Calculated properties

(2×1) Si(100) with Cl on every dimer atom, one each, etch step (*Ge)(*Si)SiCl2 + Cl(g) → (*Si)SiCl3 + *Ge• (Cl• breaking the Si-Ge back bond, from the Si side; once the site has reacted with 1 Cl2; Ge in place of one of the site's Si neighbours), 1.18 nm² supercell by rev-vdW-DF2//r2SCAN+rVV10 (remark: not checked against measurements; includes the strain of a crowded layer; without the halogen atom's spin-orbit coupling) => adsorption energy before reaction (negative if bound) -0.56 eV, reaction energy ΔE_r from the isolated reactants to the product -2.49 eV
SiO2(101) surface in the α-cristobalite phase with a silanol number of 4.9 OH/nm² (single silanols), etch step (*O)3SiCl + Cl2(g) → (*O)2SiCl2 + *OCl (Cl2 breaking the Si-O back bond), cell area 1.63 nm² by HSE06-D3(BJ)//r2SCAN+rVV10 (remark: not checked against measurements) => reactant adsorption energy (negative if bound) -0.36 eV, energy of the product state with respect to the non-interacting reactants 2.11 eV, relative energy of the product at the best site found (separated reactants as zero) 2.02 eV